First-principles data

the aqueous cleavage of the Si-O bond of Si(OH)2-O in the ring Si(OH)2O(SiH2O)2 (a cluster model of strained SiO2) by H3PO4 (3 further explicit waters, etchant at 1 mol/L, associative path) was studied in ωB97M-V/SMD//B3LYP-D4 (remark: this method missed its lab check), where its G(product complex) − G(separated reactants) at 25 °C equals 10.4 kJ/mol.